Simulation summary

| Crystal | Space group | Case | Method | Remark | Result | observed |
|---|---|---|---|---|---|---|
| Ag3CSc | Pm-3m | - | DFT (PBEsol) | - | bulk modulus 133 GPa | - |
| MgZnO2 | P3m1 | P3m1 order with 17% unlike pairs | DFT (PBE) | - | energy measured from that of the P3m1 ordering with an unlike-pair fraction of 33% 2.282 meV per atom | - |
| AlO3Sc | Cm | - | DFT (PBEsol) | - | θD from the mean sound velocity 675.6 K | - |
| CoSi2VZr | I-4m2 | - | DFT (PBE) | - | electronic DOS in a window of about ±0.2 eV centered on the Fermi energy 0.693 states/eV per atom; spin polarization P close to the Fermi level 6.79 %; highest spin moment of any atom 0.869 μB | - |
| HfSSe3Sn | P3m1 | +2% biaxial strain in the (0001) plane, other dimensions held | MACE-MPA-0+D3(BJ) (machine-learned potential) | - | strain energy Es 7.650 meV per atom; mean in-plane stress σ∥ (positive = tensile) 2.385 GPa | - |
| stannite Cu2ZnGeSe4 | I-42m | at 2 GPa | DFT (PBE) | - | a 5.600 Å; lattice parameter c 11.20 Å; density ρ 5.495 g/cm³; ⟨dNN⟩ 2.409 Å; d_min(Zn–first shell) 2.483 Å; longest Zn–neighbour distance in the first coordination sphere 2.483 Å | Cu2ZnGeSe4 (I-42m) at ambient pressure: a = 5.606 Å (reported as stannite, Cu/Zn disorder likely, X-ray diffraction); Cu2ZnGeSe4 (tetragonal stannite, I-42m) at ambient pressure: density = 5.5 g/cm³ (observed) |
| AlCu2GaO4 | P-3m1 | - | WC | - | calculated min. direct gap 2.112 eV | - |
| RbPbI3 | Cmcm | - | PET-MAD-S 1.6 (machine-learned potential) | - | Voigt–Reuss–Hill shear modulus 7.12 GPa; Hill-averaged Young's modulus 18.60 GPa; Poisson's ratio from the Hill-averaged bulk and shear moduli 0.306; polycrystalline longitudinal sound velocity 2.250 km s⁻¹; isotropic aggregate VS 1.189 km s⁻¹; θD from the mean sound velocity 111.7 K | - |
| InGaN2 | P3m1 | - | GFN1-xTB (tight binding) | - | C44 31.27 GPa; Poisson's ratio from the Hill-averaged bulk and shear moduli 0.310; estimated Vickers hardness (empirical correlation) 5.676 GPa; polycrystalline longitudinal sound velocity 4.810 km s⁻¹; isotropic aggregate VS 2.526 km s⁻¹; θD from the mean sound velocity 341.2 K | - |
| Li4InVO6 | Cm | +1% biaxial strain in the (001) plane | DFT (PBEsol) | - | calculated Eg 2.63 eV | - |
| TiNbAlC | P-6m2 | +0.8% biaxial strain in the (0001) plane | DFT (PBEsol) | - | cell volume per atom 14.1 A^3/atom | - |
| As3ReTa | Cm | +2% biaxial strain in the (100) plane | DFT (PBEsol) | - | longest Ta–neighbour distance in the first coordination sphere 3.344 Å; strain perpendicular to the (100) plane -0.990 % | - |
| BaO6SrTi2 | Fm-3m | - | PET-OMAD-S+D3(BJ) (machine-learned potential) | - | softest optical mode frequency at q = 0 (negative if unstable) -68.33 cm^-1 | - |
| OSeZr | P4/nmm | - | r2SCAN meta-GGA | - | calculated min. direct gap 1.007 eV | - |
| beta-GaN | - | +1.2% biaxial strain in the (110) plane | PW91 | - | strain energy Es 4.069 meV per atom; mean in-plane stress σ∥ (positive = tensile) 4.510 GPa | - |
| Fe2NaO4Sc | P4/mmm | - | DFT (PBE) | - | cell volume per atom 11.3 A^3/atom | - |
| Co2Cu3 | R-3m | +1.5% biaxial strain in the (0001) plane | MACE-MPA-0 (machine-learned potential) | - | cell volume per atom 11.7 A^3/atom | - |
| hexagonal BN | - | - | GW (G₀W₀@PBE) | - | calculated Eg 5.16 eV | band gap = 5.9 eV (h-BN, approximate) |
| Ru | Fm-3m | - | PBE+SOC | - | electronic DOS in a window of about ±0.2 eV centered on the Fermi energy 1.056 states/eV per atom; average Fermi velocity 6.857 10⁵ m/s | - |
| Mg2CdZnO4 | P3m1 | at 3 GPa | PBE+U | without LO-TO splitting | highest optical phonon frequency at Γ 622 cm^-1 | - |
| FeSe2TaTe2 | P-6m2 | - | DFT-LDA | - | calculated Eg 0.00 eV | - |
| InVO3 | Pnma | on the lattice of InCrO3 | DFT (PBEsol) | - | calculated Eg 0.00 eV | - |
| Al5V2 | P4/mbm | -0.5% uniaxial strain along [100] | MACE-MPA-0 (machine-learned potential) | - | cell volume per atom 15.7 A^3/atom | - |
| Al4Te2SeS | P3m1 | +1.6% biaxial strain in the (0001) plane | PBE0@PBE | - | calculated Eg 2.09 eV | - |
| S3SiZn | Cc | +1.5% uniaxial strain along [001] | PBE0@PBE | - | calculated Eg 4.30 eV | - |
| BaCClNTe | P2_1/m | - | DFT (PBE) | - | calculated min. direct gap 2.705 eV | - |
| rutile (O2Ti) | - | - | DFT (PBE) | - | calculated min. direct gap 1.822 eV | smallest direct gap = 3.2 eV (rutile) |
| GeN2OSi | Cm | -1% biaxial strain in the (001) plane | CHGNet 0.3.0+D3(BJ) (machine-learned potential) | - | strain energy Es 1.120 meV per atom; mean in-plane stress σ∥ (positive = tensile) -1.476 GPa | - |
| B2NP | Pmm2 | - | GFN1-xTB (tight binding) | - | CBM effective mass 0.55 m_e | - |
| HfO12Pb4Sn2Zr | Amm2 | +1% biaxial strain in the (100) plane, other dimensions held | PET-OMAD-S (machine-learned potential) | - | strain energy Es 2.638 meV per atom; mean in-plane stress σ∥ (positive = tensile) 2.933 GPa | - |
| Cs2AuMnCl6 | P-3m1 | at 6 GPa | RPBE | - | net spin moment 0.39 μ_B/atom | - |
| TiMn2 | P63/mmc | +2% biaxial strain in the (0001) plane, other dimensions held | DFT (PBEsol) | - | ⟨dNN⟩ 2.469 Å; d_min(Ti–first shell) 2.755 Å; longest Ti–neighbour distance in the first coordination sphere 2.916 Å | - |